Computed values

Ti (space group P6$_{3}$/mmc), free-standing (0001) nanofilm (thickness 3.94 nm), decomposed using atomic-sphere projections, conduction along [11$\bar{2}$0] at 300 K, film of 17 atomic planes by r²SCAN (remark: magnetic here, unlike the bulk, perhaps spuriously; functionals differ widely on its moments) -> share of the ballistic conductance (layer 7 from the top) 5.9 %, share of the ballistic conductance (layer 8 from the top) 6.0 %, share of the ballistic conductance (layer 9 from the top) 6.1 %, share of the ballistic conductance (layer 10 from the top) 6.0 %, share of the ballistic conductance (layer 11 from the top) 6.0 %, share of the ballistic conductance (layer 12 from the top) 6.1 %
hexagonal La2O3 (space group P-3m1), N on O's site next to Si on La's site, charge +1, spin 1/2, on the O site with 6 La at a mean 2.73 Å, about Cs symmetry, nucleus: La with 6 O at 2.39 to 2.73 Å and 1 N at 2.41 Å, 2.41 Å from the atom with the most spin by PBEsol on HSE06 geometries (remark: this charge is never the stable one; the isotropic part lacks core polarization) -> isotropic ¹³⁹La hyperfine coupling a 229 MHz, axial ¹³⁹La hyperfine coupling b (A∥ = a + 2b) 72.1 MHz
HfSiO4 (space group I41/amd), Sb on Hf's site, charge 0, spin 1/2, about D2d symmetry, nucleus: O with 1 Si at 1.63 Å, 1 Sb at 2.15 Å and 1 Hf at 2.23 Å, 2.15 Å from the atom with the most spin, mean of 4 alike by HSE (remark: this charge is never the stable one) -> principal ¹⁷O hyperfine value (smallest in size) -74.1 MHz, principal ¹⁷O hyperfine value (middle in size) -74.4 MHz, principal ¹⁷O hyperfine value (largest in size) -116 MHz, core-polarization part of the isotropic ¹⁷O hyperfine coupling 10.3 MHz
amorphous indium zinc oxide with an atomic In:Zn ratio of 1:2, O atom (neighbours Zn at 1.86 Å (which has 4 O), In at 2.04 Å (6 O), In at 2.17 Å (5 O); 2.55 Å from the defect) at interstitial H (charge -1; as H on metal; nearest metals In at 1.9 Å, In at 2.0 Å, Zn at 2.8 Å, In at 2.9 Å and Zn at 3.1 Å) by r²SCAN ΔSCF (remark: not checked against measurements; a learned potential made the glass; usually not the lowest form at this charge; without the cell's charged background, about 0.2 eV higher per unit of positive charge) -> core-level O 1s binding-energy shift (relative to its element's mean in the defect-free film) -0.53 eV